Within TM, CuInSn₈ in C222 is found to have a DOS near EF (about ±0.2 eV) of 0.490 states/eV per atom.
Within vdW-DF3-opt2, C₃MoTaTi in P3m1 (under 8 GPa pressure) is found to have a DOS near EF (about ±0.2 eV) of 0.387 states/eV per atom.
Within rev-vdW-DF2, Hf₃SSeTe₄ in P3m1 (-1.6% equibiaxial strain in (0001)) is found to have a DOS near EF (about ±0.2 eV) of 0.283 states/eV per atom, an E_strained − E_unstrained of 4.386 meV per atom and an average in-plane stress (tensile positive) of -1.687 GPa.
Al₄Au₂Sc₃ in C2/m was studied in hybrid DFT (HSE06), where its DOS near EF (about ±0.2 eV) equals 0.434 states/eV per atom.
MoSe₆W in P4mm was studied in DFT (r2SCAN) (remark: doubtful), where its DOS near EF (about ±0.2 eV) equals 0.277 states/eV per atom.
Ni4AuSn in C2/m was studied in v2-sregTM (remark: doubtful: the average over energy may be far from the value at the Fermi level itself, and can even change the other way), where its DOS near EF (about ±0.2 eV) equals 0.928 states/eV per atom.
Within DFT (r2SCAN), Ag₈Ta in I4/mmm (under 4 GPa pressure) is found to have a DOS near EF (about ±0.2 eV) of 0.374 states/eV per atom.
trigonal BaSi₂ (+0.75% equibiaxial strain in (112̄0)) was studied in DFT (r2SCAN), where its DOS near EF (about ±0.2 eV) equals 0.276 states/eV per atom, its Fermi velocity averaged over the Fermi surface equals 5.684 10⁵ m/s, its E_strained − E_unstrained equals 0.818 meV per atom and its average in-plane stress (tensile positive) equals 0.823 GPa.